First-principles data

Q: What does HSE06+D3 give for ordered InTe0.125S0.25Se0.625 (space group Pm)?
A: The mean spacing of the layers is 8.605 Å.

Q: What does r2SCAN+D3(BJ) give for MoReS3Te (space group Pm)?
A: The mean spacing of the layers is 6.534 Å.

Q: What does r2SCAN+D3(BJ) give for ordered Hf0.5Ti0.5S0.5Se1.5 (space group Pm)?
A: The mean spacing of the layers is 6.054 Å.

Task: estimate the HSE06+D3 result for Sb2SeTe2 (space group C2/m).
Answer: mean spacing of the layers 10.11 Å

Task: estimate the rVV10 result for Sn2ZrF8 (space group C2/m).
Answer: mean spacing of the layers 4.723 Å

Q: What does HSE06+D3 give for ruthenium diselenide (space group C2/m)?
A: The mean spacing of the layers is 5.975 Å.

Task: estimate the HSE06+D3 result for ordered GaTe0.5S0.5 (space group C2/m).
Answer: mean spacing of the layers 8.489 Å

Q: What does r2SCAN+D3(BJ) give for Sn2S3Se (space group Cm)?
A: The mean spacing of the layers is 6.034 Å.

Task: estimate the r2SCAN+D3(BJ) result for TaNi2S3 (space group P2_1/m).
Answer: mean spacing of the layers 5.720 Å

Task: estimate the r2SCAN+rVV10 result for ordered Sn0.5Ge0.5Bi2Te4 (space group P2/m).
Answer: mean spacing of the layers 14.06 Å

Q: What does r2SCAN+D3(BJ) give for BiSbSeTe2 (space group Cm)?
A: The mean spacing of the layers is 10.21 Å.

Task: estimate the rVV10 result for VSnS4 (space group C2/m).
Answer: mean spacing of the layers 5.636 Å